Task: estimate the HSE03 result for AlAs₃GaIn in P3m1, No. 156.
Answer: calculated band gap Eg 0.83 eV

Task: estimate the SCAN result for B₆O (boron suboxide) in R3̄m, No. 166.
Answer: calculated band gap Eg 2.15 eV

Q: What does WC give for baddeleyite-type titanium dioxide in P2₁/c, No. 14?
A: The calculated band gap Eg is 2.31 eV.
In the lab, TiO2 (phase not stated) shows a band gap of 3.0 eV (298 K).

Q: What does PBEsol give for fluorite calcium fluoride?
A: The calculated band gap Eg is 7.20 eV.
In experiments on it, the band gap is 12.5 eV.

Q: What does HSE06@PBE give for AlGa₃N₄ in P4̄3m, No. 215 ((110) biaxial strain, ε = +2%)?
A: The calculated band gap Eg is 3.45 eV.
Experimentally, Al0.25Ga0.75N (alloy, amorphous) has an optical gap of 4.1 eV (film, from transmission cutoff near 300 nm, UV-visible transmission).

Q: What does HSE06@PBE give for CdCl2-type magnesium chloride ((0001) biaxial strain, ε = +1.2%)?
A: The calculated band gap Eg is 6.78 eV.
Experimentally, unstrained MgCl2 (R-3m) has a band gap of 9.2 eV.

Task: estimate the r2SCAN result for CdO in P63mc.
Answer: calculated band gap Eg 0.00 eV
When CdO (Fm-3m) is measured, the optical gap is 2.5 eV.

Q: What does PBEsol+SOC give for Mg₄Sb₂Se in P4/mmm, No. 123?
A: The calculated band gap Eg is 0.00 eV.

Q: What does PBEsol give for GeSi₅ in P3m1, No. 156 (at a pressure of 4 GPa)?
A: The calculated band gap Eg is 0.38 eV.

Q: What does GW (G0W0@PBE) give for wurtzite lithium bromide in P6₃mc, No. 186?
A: The calculated band gap Eg is 7.27 eV.
In experiments on LiBr (rock salt, Fm-3m), the band gap is 7.6 eV (mostly low-temperature values).

Q: What does PBEsol give for a sheet of Sc₂SeTe₂ (uniaxial strain εyy = +2%, y in-plane and ⊥ shortest lattice vector)?
A: The calculated band gap Eg is 0.66 eV.

Task: estimate the PBE+D3(BJ) result for BaF₄Sr in P4/mmm, No. 123 ((100) biaxial strain, ε = -1%).
Answer: calculated band gap Eg 6.50 eV

Task: estimate the PBE result for TaWO4 in P-6m2.
Answer: calculated band gap Eg 0.00 eV

Q: What does r2SCAN give for Cd₃Mg₃Sb₄ in P4̄2m, No. 111?
A: The calculated band gap Eg is 0.00 eV.

Task: estimate the HSE06@PBE result for BaSrCaMgSi2O8 in P3m1.
Answer: calculated band gap Eg 6.45 eV

Q: What does WC give for Ni₂Pd in Immm, No. 71 (+1.5% strain along [001], no Poisson relaxation)?
A: The calculated band gap Eg is 0.00 eV.